First-principles data

amorphous phase of In-Ga-Zn-O with 1:4:1 cation stoichiometry, Ga atom (with a share of the trapped electrons; neighbours O at 1.86, 1.87 and 2.00 Å; nearest metal Ga at 2.47 Å; 1.52 Å from the defect) at an O vacancy (charge 0; the missing O was bonded to 3 Ga; nearest metals Ga at 1.5 Å, Ga at 1.7 Å, Ga at 2.5 Å, Ga at 3.3 Å and Ga at 3.5 Å)
functional: r2SCAN ΔSCF
remark: not checked against measurements; a learned potential made the glass
core-level Ga 2p binding-energy shift (relative to its element's mean in the defect-free film): -0.40 eV

zinc-blende GaAs (space group F-43m), Ga on As's site next to N on As's site, charge -2, atom: Ga with 4 Ga at 2.36 to 2.40 Å, part of the defect
functional: r2SCAN ΔSCF
remark: such values missed their lab check, which had only other elements; one k-point can split like atoms by about 0.3 eV
core-level Ga 2p binding-energy shift (relative to the perfect crystal): -2.18 eV
initial-state part of the Ga 2p shift (relative to the perfect crystal): -1.78 eV
final-state (screening) part of the Ga 2p shift (relative to the perfect crystal): -0.40 eV

amorphous phase of In-Ga-Zn-O with 1:3:2 cation stoichiometry, Ga atom (with a share of the trapped electrons; neighbours O at 1.87, 1.90 and 1.94 Å; nearest metal Ga at 2.66 Å; 1.6 Å from the defect) at an O vacancy (charge 0; the missing O was bonded to 2 Ga and 1 Zn; nearest metals Ga at 1.5 Å, Ga at 1.6 Å, Zn at 1.9 Å, Ga at 3.5 Å and Zn at 3.5 Å)
functional: HSE06 ΔSCF on r2SCAN geometries
remark: not checked against measurements; a learned potential made the glass
core-level Ga 2p binding-energy shift (relative to its element's mean in the defect-free film): 0.25 eV

amorphous phase of In-Ga-Zn-O with 1:3:6 cation stoichiometry, Ga atom (neighbours O at 1.82, 1.84, 1.85 and 1.91 Å; nearest metal Ga at 3.02 Å), pristine structure from quench run 8
functional: r2SCAN ΔSCF
remark: not checked against measurements; a learned potential made the glass
core-level Ga 2p binding-energy shift (relative to its element's mean in the defect-free film): 0.02 eV

amorphous In-Ga-Zn oxide (In:Ga:Zn = 1:2:1), Ga atom (neighbours O at 1.86, 1.90 and 1.93 Å; H at 1.54 Å; nearest metal Ga at 3.21 Å; 1.54 Å from the defect) at interstitial H (charge -1; as H on metal; nearest metals Ga at 1.5 Å, Ga at 2.6 Å, Ga at 2.8 Å, Ga at 3.4 Å and Zn at 3.4 Å)
functional: r2SCAN ΔSCF
remark: not checked against measurements; a learned potential made the glass; usually not the lowest form at this charge; includes a lasting rearrangement of the glass; without the cell's charged background, about 0.2 eV higher per unit of positive charge
core-level Ga 2p binding-energy shift (relative to its element's mean in the defect-free film): -0.10 eV

InGaZnO$_{4}$ (amorphous, quench rate = 3 K/ps), Ga atom (neighbours O at 1.82, 1.84, 1.88 and 1.89 Å; nearest metal Zn at 3.11 Å; 2.24 Å from the defect) at interstitial H (charge +1; as a hydroxyl; nearest metals Ga at 2.2 Å, Zn at 2.4 Å, Zn at 2.4 Å, Zn at 2.5 Å and In at 2.7 Å)
functional: LAK ΔSCF on r2SCAN geometries
remark: not checked against measurements; a learned potential made the glass; without the cell's charged background, about 0.2 eV higher per unit of positive charge
core-level Ga 2p binding-energy shift (relative to its element's mean in the defect-free film): 0.24 eV

monoclinic Ga$_{2}$O$_{3}$, O-site vacancy adjacent to Be substituting for Ga ($\mathrm{V_{O}}$–$\mathrm{Be_{Ga}}$), charge +1, on the O site with 3 Ga at 1.84 to 1.94 Å and the Ga site with 4 O at 1.84 to 1.87 Å, atom: Ga with 5 O at 1.89 to 2.02 Å, 2.2 Å from the defect
functional: PBEsol ΔSCF on r2SCAN geometries
remark: such values missed their lab check, which had only other elements
core-level Ga 2p binding-energy shift (relative to the same site in the perfect crystal): 0.85 eV
core-level Ga 2p binding-energy shift (relative to the mean over Ga's sites in the perfect crystal): 0.78 eV

amorphous phase of In-Ga-Zn-O with 10:1:1 cation stoichiometry, Ga atom (neighbours O at 1.91, 1.92, 1.99, 2.00 and 2.02 Å; nearest metal In at 3.01 Å), pristine structure from quench run 6
functional: LAK ΔSCF on r2SCAN geometries
remark: not checked against measurements; a learned potential made the glass
core-level Ga 2p binding-energy shift (relative to its element's mean in the defect-free film): 0.03 eV

Al$_{2}$O$_{3}$ on InGa$_{3}$Zn$_{2}$O$_{8}$ (both amorphous), Ga atom (bonded to 4 O at 1.92 to 2.09 Å and 1 Zn at 2.56 Å; 1.6 Å from the defect's centre; 5.4 Å into the amorphous InGa3Zn2O8 from the interface) at an O vacancy (charge 0; 6.5 Å into the amorphous InGa3Zn2O8 from the interface) in a stack
functional: PBEsol ΔSCF on HSE06 geometries
remark: atoms' shifts narrowly missed their lab check; one small model of the interface
core-level Ga 2p binding-energy shift (relative to the same atom without the defect): -0.37 eV
initial-state part of the Ga 2p shift (relative to the same atom without the defect): 0.30 eV
final-state (screening) part of the Ga 2p shift (relative to the same atom without the defect): -0.67 eV

amorphous phase of In-Ga-Zn-O with 4:2:3 cation stoichiometry, Ga atom (neighbours O at 1.84, 1.86 and 1.89 Å; H at 1.52 Å; nearest metal In at 3.05 Å; 1.52 Å from the defect) at an O vacancy with one H 2.2 Å away (charge -1; as H on metal; the missing O was bonded to 2 In and 2 Ga; the metals nearest to the vacant site are In at 1.5 Å, Zn at 1.7 Å, In at 2.3 Å, Ga at 2.8 Å and Ga at 3.7 Å)
functional: HSE06 ΔSCF on r2SCAN geometries
remark: not checked against measurements; a learned potential made the glass; metals trap two of the electrons, and in HSE06 such forms are almost never as stable as charge +1; without the cell's charged background, about 0.2 eV higher per unit of positive charge
core-level Ga 2p binding-energy shift (relative to its element's mean in the defect-free film): -0.10 eV

amorphous Ga-Zn oxide (Ga:Zn = 5:1), Ga atom (neighbours O at 1.82, 1.83, 1.84 and 1.93 Å; nearest metal Ga at 3.05 Å; 2.35 Å from the defect) at an O vacancy (charge +2; the missing O was bonded to 2 Ga and 1 Zn; nearest metals Ga at 1.6 Å, Ga at 2.4 Å, Zn at 2.8 Å, Ga at 3.4 Å and Ga at 3.6 Å)
functional: r2SCAN ΔSCF
remark: not checked against measurements; a learned potential made the glass; without the cell's charged background, about 0.2 eV higher per unit of positive charge
core-level Ga 2p binding-energy shift (relative to its element's mean in the defect-free film): 0.24 eV

amorphous phase of In-Ga-Zn-O with 3:1:1 cation stoichiometry, Ga atom (neighbours O at 1.88, 1.93, 1.95, 1.95 and 1.98 Å; nearest metal Zn at 2.90 Å; 2.38 Å from the defect) at interstitial H (charge +1; as a hydroxyl; nearest metals Ga at 2.4 Å, In at 2.6 Å, Ga at 2.6 Å, In at 2.9 Å and In at 2.9 Å)
functional: LAK ΔSCF on r2SCAN geometries
remark: not checked against measurements; a learned potential made the glass; without the cell's charged background, about 0.2 eV higher per unit of positive charge
core-level Ga 2p binding-energy shift (relative to its element's mean in the defect-free film): 0.09 eV